Crystal; Case; Functional; Remark; Result
ZB Zn0.67Mg0.33O containing 8.33% calcium (cation basis); no applied stress, one SQS realization with cell contents Zn28Mg16Ca4O48; DFT (r2SCAN); not checked against measurements; energy relative to the wurtzite phase 31.7 meV per formula unit
MoSi2(10-11) surface reaction SiF2I2* → SiF2I* + I* (hexagonal crystal structure, Si-terminated slab); -; harmonic transition-state theory on optB88-vdW//rev-vdW-DF2; the same calculation in rev-vdW-DF2 missed its lab check on barriers; "decadic logarithm of the forward rate coefficient in s⁻¹ at 200 °C 8.1; decadic logarithm of the forward rate coefficient in s⁻¹ at 300 °C 8.8; decadic logarithm of the forward rate coefficient in s⁻¹ at 400 °C 9.4; log₁₀ of the surface reaction probability per collision from the gas phase at 300 °C -2.8"
bilayer of GaSe-type GaInSe2 (Se-In-Ga-Se from the bottom) on ZrSe2 in AbC AccA stacking; stacking sequence read from the bottom up, capital letters denote anions, lattice-matched by strain; DFT-LDA; not checked against measurements; "interlayer distance between facing atomic planes 2.896 angstrom; Δφ (electrostatic potential in vacuum, above minus below) 347.1 mV; interlayer shear mode of rigid layers 15.2 cm^-1; out-of-plane rigid-layer mode frequency 31.8 cm^-1"
SiH3(NMe2) adsorbed on 4H-SiC(000-1), with one H on each top C atom; molecular adsorption, coverage 1.02 nm⁻²; rev-vdW-DF2//r2SCAN+rVV10; not checked against measurements; adsorption energy (negative if bound) -0.38 eV
clean Si(111)-(2×2) adatom surface; band of the Si-H stretch of SiH bonded to three Si (one mode per cell) at the reacting site after the step AsH3(g) → AsH2* + H* (at an adatom and the nearest rest atom (bare Si and bare Si)), computational cell 1.5 nm² in area; r2SCAN+rVV10; the product may have lower forms; "mean bond distance of the stretching bonds 1.494 angstrom; bond-parallel Cartesian force constant k∥ between the two bonded atoms 15.9 eV/Å²"
chlorinated m-HfO2(-111) with 9.2 Cl/nm²; reaction Hf* + 4 Cl* + 3 CH3COOH(g) → Hf vacancy + HfCl(CH3COO)3(g) + 3 HCl(g) at a top Hf atom (originally bonded to 4 O and 3 Cl), periodic surface cell, 1.31 nm² in area; RPBE//r2SCAN+rVV10; "r2SCAN+rVV10 missed its lab check on which materials etch; includes the strain of a crowded layer; may include a rearrangement of the surface"; overall reaction energy, normalized per atom removed -2.12 eV
initially clean Ge(100)-p(2×2) (asymmetric dimers) with 6.3 HCl/nm² added; recoil ejection of GeHCl2 from the surface, one run with GeHCl2 recoiling as a unit at an initial 3.146 eV along the outward normal, bound to the surface by 1 Ge–Ge bond, its Ge starting 1.80 Å below the uppermost atom, 1.28 nm² supercell at 0 K; r2SCAN molecular dynamics; -; "net spin moment inside the atomic spheres of the GeHCl2 at 27.19 fs 0.00 Bohr magnetons; net spin moment inside the atomic spheres of the GeHCl2 at 55.79 fs 0.00 Bohr magnetons; net spin moment inside the atomic spheres of the GeHCl2 at 90.99 fs 0.00 Bohr magnetons; net spin moment inside the atomic spheres of the GeHCl2 at 139.39 fs 0.00 Bohr magnetons; net spin moment inside the atomic spheres of the GeHCl2 at 229.59 fs 0.54 Bohr magnetons"
SiH3SiH2SiH2 adsorbed on the PF3-precovered Si-terminated Mo3Si(110) surface (3.7 PF3/nm²); slab area 1.35 × 10⁻¹⁴ cm² per cell; r2SCAN+rVV10//rev-vdW-DF2; the same calculation in rev-vdW-DF2 missed its lab check on clean surfaces; formation energy w.r.t. SiH4(g) + H2(g) -1.43 eV